[PBEsol] Ca2CoNiN2 [P4_2/mnm, No. 136], N-site P, substituted fraction x = 1/8: substitution energy E_sub = 1.95 eV
[AM05] CuGa3As2Se2 [P-4m2, No. 115], As-site Bi, substituted fraction x = 1/8 (remark: doubtful: it includes the strain energy of another functional's geometry): substitution energy E_sub = 1.26 eV
[HSE06] LiLa2FeO6 [R-3, No. 148], La-site Lu, substituted fraction x = 1/8 (remark: not the ground state): substitution energy E_sub = 0.74 eV
[r²SCAN+SOC] Rh3Ga2Al2 [R-3m], Zn substituting for Al, 1 in 8 (remark: doubtful: it includes the strain energy of another functional's geometry): substitution energy E_sub = 1.13 eV
[PET-OMat-S (machine-learned potential)] α-Sn [Fd-3m], Co substituting for Sn, 1 in 32: substitution energy E_sub = 1.67 eV
[PBEsol] Sr3AsSb [Pmmn, No. 59], As-site Te, substituted fraction x = 1/6: substitution energy E_sub = -0.28 eV
[PBEsol] Sc3GaCN [P-3m1, No. 164], Ga-site Zn, substituted fraction x = 1/6: substitution energy E_sub = 0.72 eV
[PBEsol] SrAgCu2Sb2 [P-3m1, No. 164], Sr-site K, substituted fraction x = 1/4: substitution energy E_sub = 1.44 eV
[r2SCAN] VW2 [I4/mmm, No. 139], vanadium-site Sn, substituted fraction x = 1/9: substitution energy E_sub = 2.37 eV
[PBEsol] Ba4OBr6 [P63mc], Cs substituting for Ba (10-fold site), 1 in 16: substitution energy E_sub = 4.07 eV
[r2SCAN] Ga3Al5N7P [P3m1, No. 156], Al-site Cd (site 1 of 5), substituted fraction x = 1/15 (remark: doubtful): substitution energy E_sub = 3.69 eV
[r2SCAN] AuGa5Te8 [C2, No. 5], Te-site I (site 2 of 4), substituted fraction x = 1/16 (remark: doubtful): substitution energy E_sub = 0.32 eV
[PBEsol] ZrNi4Ag [F-43m, No. 216], Ag-site Cu, substituted fraction x = 1/4: substitution energy E_sub = 0.00 eV
[r²SCAN-L] L12 Pt3Ag, Pt-site Zn, substituted fraction x = 1/24 (remark: doubtful: it includes the strain energy of another functional's geometry): substitution energy E_sub = -0.77 eV
[HSE06] Ag2GeS3 [Cmc21], Se substituting for S (next to 1 Ge), 1 in 24 (remark: doubtful: it includes the strain energy of another functional's geometry): substitution energy E_sub = 0.12 eV
[OFR2] IrSn2 [Fm-3m, No. 225], Sn-site Ti, substituted fraction x = 1/16 (remark: doubtful: it includes the strain energy of another functional's geometry): substitution energy E_sub = -1.31 eV
[SCAN] Fe2Al3Si [Fd-3m, No. 227], Fe-site Au, substituted fraction x = 1/8 (remark: doubtful: it includes the strain energy of another functional's geometry): substitution energy E_sub = 0.20 eV
[r2SCAN] CSiO4 [P2_1, No. 4], C-site Ga, substituted fraction x = 1/4: substitution energy E_sub = -1.54 eV
[r²SCAN+rVV10] RuBi2O6 [C2/m], Ge substituting for Bi (8-fold site), 1 in 8: substitution energy E_sub = -0.24 eV
[OFR2] Ni4AlGe [Pmc2_1, No. 26], Al-site Tl, substituted fraction x = 1/4 (remark: doubtful: it includes the strain energy of another functional's geometry): substitution energy E_sub = 2.75 eV
[MS-B86bl] Sc2NbSi2 [P4/mbm], Zr substituting for Nb, 1 in 6 (remark: doubtful: it includes the strain energy of another functional's geometry): substitution energy E_sub = -0.24 eV
[PBEsol] Ti3Se4 [P63/m], Al substituting for Ti, 1 in 12: substitution energy E_sub = 2.07 eV
[PBEsol] stannite Cu2ZnGeTe4, Zn-site Cr, substituted fraction x = 1/4: substitution energy E_sub = 1.42 eV
[PBEsol] Y3TaO7 [P-1, No. 2], O-site P (site 1 of 7), substituted fraction x = 1/28: substitution energy E_sub = 6.50 eV